First-principles data

Crystal	Case	Method	Remark	Result
amorphous gallium-zinc oxide (1:1 Ga:Zn)	Zn atom (bonded to 4 O and 1 H; to 4 O without the defect; 1.73 Å from the defect) at an O vacancy with one H 2.2 Å away (charge -1; as H on metal; the missing O was bonded to 2 Ga and 2 Zn; the metals nearest to the vacant site are Ga at 1.4 Å, Ga at 1.6 Å, Zn at 2.1 Å, Zn at 2.6 Å and Zn at 2.7 Å)	r2SCAN meta-GGA	such values missed their lab check; a learned potential made the glass; metals trap two of the electrons; the sign means little, as η is near 1	⁶⁷Zn NQCC (C_Q) -13.4 MHz; η (EFG) 0.95
amorphous InGaZnO₄ with a low mass density of 4.75 g cm⁻³	Zn atom (bonded to 3 O; 3.97 Å from the defect) at an O vacancy with one H 4.1 Å away (charge +1; as H on metal; the missing O was bonded to 2 Ga and 1 Zn; the metals nearest to the vacant site are Zn at 2.0 Å, Ga at 2.5 Å, Ga at 3.3 Å, In at 3.6 Å and In at 3.7 Å)	HSE06 on r2SCAN geometries	such values missed their lab check; a learned potential made the glass; includes a lasting rearrangement of the glass	⁶⁷Zn NQCC (C_Q) 50.1 MHz
amorphous In-Ga-Zn oxide (In:Ga:Zn = 1:1:4)	Zn atom (bonded to 4 O; 2.60 Å from the defect) at interstitial H (charge -1; as a hydroxyl; nearest metals Ga at 2.5 Å, Zn at 2.6 Å, Zn at 2.6 Å, Zn at 2.9 Å and Ga at 2.9 Å)	r2SCAN meta-GGA	such values missed their lab check; a learned potential made the glass; it may ionize in a larger cell; metals trap two of the electrons, and in HSE06 such forms are almost never as stable as charge +1	⁶⁷Zn NQCC (C_Q) 26.4 MHz; η (EFG) 0.30
amorphous In-Ga-Zn-O (In:Ga:Zn = 2:1:3)	Zn atom (bonded to 5 O; to 4 O without the defect; 3.46 Å from the defect) at interstitial H (charge +1; as a hydroxyl; nearest metals Zn at 2.3 Å, Zn at 2.5 Å, Zn at 2.5 Å, Zn at 2.6 Å and Ga at 2.8 Å)	HSE06 on r2SCAN geometries	such values missed their lab check; a learned potential made the glass; the sign means little, as η is near 1	⁶⁷Zn NQCC (C_Q) -11.4 MHz
amorphous In-Ga-Zn-O (In:Ga:Zn = 1:1:2)	Zn atom (bonded to 5 O at 2.03 to 2.43 Å), defect-free quenched configuration #8	HSE06 on r2SCAN geometries	such values missed their lab check; a learned potential made the glass	⁶⁷Zn NQCC (C_Q) 29.1 MHz
amorphous gallium-zinc oxide (1:2 Ga:Zn)	Zn atom (with a share of the trapped electrons; neighbours O at 2.00, 2.13 and 2.19 Å; nearest metal Ga at 2.70 Å; 1.56 Å from the defect) at an O vacancy (charge 0; the missing O was bonded to 1 Ga and 2 Zn; nearest metals Zn at 1.6 Å, Zn at 1.6 Å, Ga at 1.6 Å, Zn at 3.3 Å and Zn at 3.4 Å)	HSE06 on r2SCAN geometries	such values missed their lab check; a learned potential made the glass	⁶⁷Zn NQCC (C_Q) -24.0 MHz; η (EFG) 0.17
amorphous In-Ga-Zn-O (In:Ga:Zn = 1:3:6)	Zn atom (bonded to 4 O; 3.50 Å from the defect) at an O vacancy holding one H (charge -1; as H on metal; the missing O was bonded to 1 Ga and 3 Zn; nearest metals Zn at 1.5 Å, Ga at 1.7 Å, Zn at 2.0 Å, Zn at 2.3 Å and Ga at 3.4 Å)	LAK on r2SCAN geometries	such values missed their lab check; a learned potential made the glass; metals trap two of the electrons, and in HSE06 such forms are almost never as stable as charge +1	⁶⁷Zn NQCC (C_Q) 31.2 MHz
amorphous indium-zinc oxide (1:3 In:Zn)	Zn atom (bonded to 4 O at 1.92 to 2.03 Å), defect-free quenched configuration #7	r2SCAN meta-GGA	such values missed their lab check; a learned potential made the glass	⁶⁷Zn NQCC (C_Q) 24.6 MHz; η (EFG) 0.75
amorphous gallium-zinc oxide (1:5 Ga:Zn)	Zn atom (bonded to 4 O; 3.78 Å from the defect) at an O vacancy (charge +2; the missing O was bonded to 1 Ga and 2 Zn; nearest metals Ga at 2.4 Å, Zn at 2.7 Å, Zn at 2.7 Å, Zn at 2.7 Å and Zn at 2.8 Å)	HSE06 on r2SCAN geometries	such values missed their lab check; a learned potential made the glass	⁶⁷Zn NQCC (C_Q) 29.3 MHz
amorphous indium-zinc oxide (1:5 In:Zn)	Zn atom (bonded to 4 O at 1.92 to 2.00 Å) (the 2nd highest in coupling of 3 such), defect-free quenched configuration #6	r2SCAN meta-GGA	such values missed their lab check; a learned potential made the glass	⁶⁷Zn NQCC (C_Q) -12.7 MHz; η (EFG) 0.77
amorphous indium-zinc oxide (1:1 In:Zn)	Zn atom (bonded to 4 O; 3.71 Å from the defect) at interstitial H (charge +1; as a hydroxyl; nearest metals In at 2.6 Å, In at 2.7 Å, In at 2.7 Å, In at 2.8 Å and In at 2.9 Å)	LAK on r2SCAN geometries	such values missed their lab check; a learned potential made the glass	⁶⁷Zn NQCC (C_Q) 15.6 MHz
amorphous In-Ga-Zn-O (In:Ga:Zn = 3:2:1)	Zn atom (bonded to 4 O at 1.91 to 2.15 Å), defect-free quenched configuration #3	r2SCAN meta-GGA	such values missed their lab check; a learned potential made the glass	⁶⁷Zn NQCC (C_Q) 29.8 MHz; η (EFG) 0.45
amorphous In-Ga-Zn-O (In:Ga:Zn = 2:3:1)	Zn atom (bonded to 5 O; to 4 O without the defect; 3.67 Å from the defect) at interstitial H (charge -1; as H on metal; nearest metals In at 1.8 Å, Ga at 1.9 Å, In at 2.5 Å, Zn at 2.6 Å and In at 3.2 Å)	HSE06 on r2SCAN geometries	such values missed their lab check; a learned potential made the glass; usually not the lowest form at this charge	⁶⁷Zn NQCC (C_Q) 19.7 MHz
amorphous In-Zn oxide (In:Zn = 2:1)	Zn atom (bonded to 4 O at 1.97 to 2.04 Å), defect-free, quenched sample 8	HSE06 on r2SCAN geometries	such values missed their lab check; a learned potential made the glass	⁶⁷Zn NQCC (C_Q) 31.2 MHz
amorphous indium-zinc oxide (1:2 In:Zn)	Zn atom (bonded to 5 O at 1.99 to 2.21 Å), defect-free quenched configuration #7	HSE06 on r2SCAN geometries	such values missed their lab check; a learned potential made the glass	⁶⁷Zn NQCC (C_Q) 11.9 MHz
amorphous gallium-zinc oxide (2:1 Ga:Zn)	Zn atom (bonded to 4 O; to 5 O without the defect; 3.93 Å from the defect) at an O vacancy holding one H (charge -1; as H on metal; the missing O was bonded to 3 Ga; nearest metals Ga at 1.2 Å, Ga at 1.8 Å, Ga at 2.8 Å, Ga at 2.9 Å and Zn at 3.5 Å)	HSE06 on r2SCAN geometries	such values missed their lab check; a learned potential made the glass; metals trap two of the electrons	⁶⁷Zn NQCC (C_Q) 28.4 MHz
amorphous In-Ga-Zn oxide (In:Ga:Zn = 5:1:6)	Zn atom (bonded to 5 O; to 4 O without the defect; 2.05 Å from the defect) at an O vacancy holding one H (charge +1; as H on metal; the missing O was bonded to 2 In and 2 Zn; nearest metals Zn at 2.0 Å, In at 2.1 Å, In at 2.1 Å, Ga at 3.7 Å and Ga at 3.7 Å)	LAK on r2SCAN geometries	such values missed their lab check; a learned potential made the glass; includes a lasting rearrangement of the glass	⁶⁷Zn NQCC (C_Q) -27.3 MHz
amorphous In-Ga-Zn-O (In:Ga:Zn = 1:4:1)	Zn atom (bonded to 5 O; 3.76 Å from the defect) at an O vacancy holding one H (charge +1; as H on metal; the missing O was bonded to 1 In and 2 Ga; nearest metals Ga at 1.8 Å, Ga at 1.9 Å, In at 2.4 Å, Ga at 3.2 Å and Ga at 3.5 Å)	LAK on r2SCAN geometries	such values missed their lab check; a learned potential made the glass	⁶⁷Zn NQCC (C_Q) 16.7 MHz
amorphous In-Ga-Zn-O (In:Ga:Zn = 5:1:3)	Zn atom (bonded to 5 O; to 4 O without the defect; 3.79 Å from the defect) at an O vacancy holding one H (charge -1; as H on metal; the missing O was bonded to 2 In and 2 Zn; nearest metals In at 1.7 Å, In at 2.0 Å, Zn at 2.3 Å, Zn at 2.9 Å and Ga at 3.6 Å)	LAK on r2SCAN geometries	such values missed their lab check; a learned potential made the glass; it may ionize in a larger cell; metals trap two of the electrons, and in HSE06 such forms are almost never as stable as charge +1	⁶⁷Zn NQCC (C_Q) -17.1 MHz
amorphous In-Ga-Zn-O (In:Ga:Zn = 2:1:2)	Zn atom (bonded to 4 O at 1.92 to 2.07 Å), defect-free quenched configuration #6	HSE06 on r2SCAN geometries	such values missed their lab check; a learned potential made the glass	⁶⁷Zn NQCC (C_Q) -17.2 MHz
amorphous In-Ga-Zn-O (In:Ga:Zn = 1:3:2)	Zn atom (bonded to 4 O; 3.98 Å from the defect) at an O vacancy with one H 2.1 Å away (charge -1; as H on metal; the missing O was bonded to 1 In, 1 Ga and 1 Zn; the metals nearest to the vacant site are Zn at 1.5 Å, Ga at 1.6 Å, In at 2.4 Å, Ga at 3.1 Å and Zn at 3.3 Å)	HSE06 on r2SCAN geometries	such values missed their lab check; a learned potential made the glass; the structure isn't a minimum in HSE06; metals trap two of the electrons, and in HSE06 such forms are almost never as stable as charge +1	⁶⁷Zn NQCC (C_Q) 13.2 MHz